First-principles data

[RPBE on r2SCAN+rVV10 geometries] shorted FeCAP made of (001)-oriented Pca21 Hf₀.₅Zr₀.₅O₂ and (111)-oriented, titanium-terminated TiN electrodes, 8 cation planes thick, ordered alloy, rock-salt TiN strained to fit the film, abrupt single-domain model, polarization counted from cubic fluorite, with Pt in place of the metal of the electrode's first plane at its top interface (remark: not checked against measurements; an electrode reconstructed; such voltages were far off in lab checks, mostly with the wrong sign): (φn^top − φn^bottom)/e at zero displacement field = 1.81 V
[r2SCAN+rVV10] ZB AlN containing 16.7% indium and 16.7% gadolinium (cation basis), no applied stress, one SQS realization with cell contents Al₃₂In₈Gd₈N₄₈: mean Bader charge on Al atoms = 2.48 e, mean Bader charge on Gd atoms = 1.85 e, mean Bader charge on In atoms = 1.48 e, mean Bader charge on N atoms = -2.21 e
[RPBE//rev-vdW-DF2] dissociation of adsorbed CH₃CH₂OH into adsorbed CH₃CH₂O and H on CH₂CHCHCH₂-precovered Mo(110) (1.8 CH₂CHCHCH₂ per nm²), slab area 1.12 × 10⁻¹⁴ cm² per cell (remark: the layer has a lower arrangement that the search missed): forward barrier Ea,fwd, referenced to the adsorbed reactant = 0.34 eV, reverse reaction barrier with respect to separately adsorbed products = 1.76 eV, coverage-induced shift of the transition-state energy from its clean-surface value, both relative to the gas phase = 0.23 eV
[harmonic transition-state theory on RPBE//rev-vdW-DF2] fragmentation of adsorbed Si₂Cl₆ into adsorbed SiCl₂SiCl₃ and one chlorine adatom on the Si-terminated (111) face of C54 TiSi₂ precovered with bromine at an areal density of 8.8 atoms/nm², slab area 1.36 × 10⁻¹⁴ cm² per cell (remark: the surface itself rearranges; the layer rearranges into a lower form than its reference; the layer has a lower arrangement that the search missed; the barrier may be too high, as the path starts above the reactants' lowest state; counts from the reactant's rearranged layer; the top may be too high, as its layer is in a higher form than the reactant's; the search may have missed a lower arrangement of the layer; may include a further rebuilding of the surface; the layer is metastable; the barrier may be too low, as DFT didn't follow the whole path; may be too fast, as any rise to the separated fragments isn't counted; the reactant is unbound in this method, so this means little): log10 of the rate constant of the forward reaction in s⁻¹ at 200 °C = -27.8, log10 of the rate constant of the forward reaction in s⁻¹ at 300 °C = -20.7, log10 of the rate constant of the forward reaction in s⁻¹ at 400 °C = -15.7
[rev-vdW-DF2 on r2SCAN+rVV10 geometries] amorphous Zr2Al2O7, reaction Al-O + HCl → Al-Cl + H-O of one molecule with one Al-O bond, at one 1.85 Å bond picked for a low transition state, with the attacked Al bonded to 5 O, and the leaving O to 1 Al and 3 Zr at angles of 91°, 101° and 110° to the bond (remark: the same calculation in r2SCAN+rVV10 missed its lab check on reaction energies; a learned potential made the glass; other bonds change too; the search is unsure in glasses with a metal; the molecule falls apart with no barrier; the attacked bond doesn't fully break): product-state energy with the free molecule plus empty glass as the zero of energy (negative = more stable) = 0.58 eV
[r2SCAN+rVV10//rev-vdW-DF2] RuCl(CO)₂* dissociation to Ru(CO)₂* + Cl* on the RuAl(110) surface exposing both Al and Ru (remark: this method puts whole depositions too far uphill; the slab's lower magnetic state isn't used): ΔrE for separately adsorbed species = -0.02 eV
[HSE06 ΔSCF on r2SCAN+rVV10 geometries] pristine GaN(101̄0), Si atom (in H7NSi3; bonded to 2 H and N, and to N of the surface; one of 2 alike) of reacted trisilylamine (split into H7NSi3 (on N) and 2 × H (on Ga)), surface coverage 1.01 nm⁻² (remark: not checked against measurements; other products may be lower): Si 2p3/2 CLS (reference: Si bonded to 3 H and N in SiH₃(NSi₂H₆) gas) = -0.59 eV
[r2SCAN+rVV10] SiH₂Cl₂ adsorbed on a bare TiC(100) slab, adsorbed without dissociation, 0.82/nm² (remark: at best metastable, as a reacted form is lower in r2SCAN+rVV10): net Bader charge of the adsorbate = -0.02 e, change in work function on adsorption (ΔΦ) = 0.47 eV
[RPBE//rev-vdW-DF2] reaction Zr(N(CH3)2)3(Cp)* + H* → Zr(N(CH3)2)3* + CpH* on Si-terminated ZrSi2(021) (axes c < a < b) (remark: a much lower path may exist; only an estimate, as no saddle converged): barrier height from the separately adsorbed reactants = 1.73 eV
[ωB97X-D3(BJ)] WHBr₄ + H₂ → WH₂Br₃ + HBr (gas-phase protonolysis): d(W-Br) for the reacting bond of reactant 1 = 2.42 Å, W-Br Mayer BO (reacting bond, reactant 1) = 1.16, W partial charge in the first reactant (Hirshfeld scheme) = 0.38 e, reacting H–H bond distance in reactant 2 = 0.76 Å, Mayer bond index of the reacting H–H bond of the second reactant = 1.00
[DD-PBE0 on HSE06 geometries] monoclinic ZrO₂, Sr–Nb defect pair (Sr_Zr–Nb_Zr), charge 0, spin 1/2, about C1 symmetry, nucleus: Zr with 7 O at 2.03 to 2.48 Å, 2.04 Å from the atom with the most spin (remark: this charge is never the stable one): quadrupolar coupling constant of ⁹¹Zr = 30.4 MHz, Voronoi spin population of the atom = -0.016 electrons
[ωB97X-D3(BJ)] product complex of the gas-phase protolysis MnCp2 + HCOOH → Mn(HCOO)Cp + CpH, sextet: Mn–C distance (bond broken in the reaction) = 2.67 Å, manganese-carbon bond order from Mayer analysis for the bond that the reaction breaks = 0.30, H–O distance (bond broken in the reaction) = 2.58 Å, hydrogen-oxygen bond order from Mayer analysis for the bond that the reaction breaks = 0.00, Mn–O separation for the bond created by the reaction = 2.17 Å, Mayer bond order for the manganese–oxygen bond established in the course of the reaction = 0.84